Calculated properties

With DFT (LDA), we obtain for the polar Pca2₁ phase of ZrO2 with 6.25 cat.% Ba and compensating vacancies on 3.12% of O sites (clamped to the polar phase's (001) plane at -2% biaxial strain, in its own lowest orientation, one quasi-random Zr30Ba2O62 cell) (remark: not checked against measurements) a calculated VBM–CBM gap (counting any defect levels) of 3.7 eV.

Calculations on HfO2:Sc,W (6.25 and 3.12 cat%, respectively) in the monoclinic P21/c phase (stress-free, one quasi-random Hf29Sc2WO64 cell) with HSE06 on r²SCAN+rVV10 geometries (remark: not checked against measurements) yield a calculated VBM–CBM gap (counting any defect levels) of 3.8 eV.

Calculations on wurtzite-type AlN with gallium substituted on 12.5% and lutetium on 12.5% of the cation sites (stress-free, one quasi-random Al36Ga6Lu6N48 cell, uniform polarization reversal through the layered hexagonal structure) with HSE06 on r²SCAN+rVV10 geometries yield a calculated VBM–CBM gap (at the transition state) of 3.7 eV.

Calculations on the polar Pca2₁ phase of Hf0.5Zr0.5O2 with 6.25 cat.% Ba and compensating vacancies on 3.12% of O sites (clamped to the polar phase's (001) plane at -2% biaxial strain, in its own lowest orientation, one quasi-random Hf15Zr15Ba2O62 cell) with HSE06 on r²SCAN+rVV10 geometries (remark: not checked against measurements) yield a calculated VBM–CBM gap (counting any defect levels) of 5.4 eV.

With HSE06 on r²SCAN+rVV10 geometries, we obtain for wurtzite AlN with Sr on 12.5% of the cation sites and Si on 12.5% of the cation sites (stress-free, one quasi-random Al36Sr6Si6N48 cell, uniform polarization reversal through the layered hexagonal structure) a calculated VBM–CBM gap (at the transition state) of 3.2 eV.

Calculations on P21/c monoclinic HfO2 with cation-site Y (6.25%) and anion-site H (3.12%) (stress-free, one quasi-random Hf30Y2O62H2 cell) with DFT-r2SCAN (remark: not checked against measurements) yield a calculated VBM–CBM gap (counting any defect levels) of 4.7 eV.

With HSE06 on r²SCAN+rVV10 geometries, we obtain for polar orthorhombic (Pca21) Hf0.5Zr0.5O2 with N on 3.12% of the anion sites and F on 3.12% of the anion sites (stress-free, one quasi-random Hf16Zr16O60N2F2 cell, lowest unconstrained path found for polarization reversal in 32 formula units) a calculated VBM–CBM gap (at the transition state) of 5.2 eV.

Calculations on antipolar orthorhombic Hf0.5Zr0.5O2 (space group Pbca) in which lanthanum substitutes for 3.12% of the cations and hydrogen for 1.56% of the anions (stress-free, one quasi-random Zr16Hf15LaO63H cell) with DFT (LDA) (remark: not checked against measurements) yield a calculated VBM–CBM gap (counting any defect levels) of 3.9 eV.

Calculations on orthorhombic HfO2 (Pbcn, nonpolar) doped with 3.12 cation% Al and 1.56 anion% H (stress-free, one quasi-random Hf31AlO63H cell) with r²SCAN+rVV10 (remark: not checked against measurements) yield a calculated VBM–CBM gap (counting any defect levels) of 5.2 eV.

With DFT-HSE06, we obtain for HfO2:Si,Ce (3.12 and 3.12 cat%, respectively) in the monoclinic P21/c phase (stress-free, one quasi-random Hf30SiCeO64 cell) (remark: not checked against measurements) a calculated VBM–CBM gap (counting any defect levels) of 4.2 eV.

Calculations on tetragonal (P42/nmc) HfO2 with C on 1.56% of the anion sites and compensating vacancies on 1.56% of the O sites (stress-free, Hf32CO62 cell) with r²SCAN+rVV10 (remark: not checked against measurements; the tetragonal cell is distorted, and is tetragonal only on average) yield a calculated VBM–CBM gap (counting any defect levels) of 3.5 eV.

Calculations on 1L TaOClI (NbOI2 prototype) with alternating Cl and I bridges and Cl-bridged metal dimers (relaxed from a polar start) with DFT-PBEsol (remark: not checked against measurements; it has no polar well) yield a calculated VBM–CBM gap of 0.8 eV.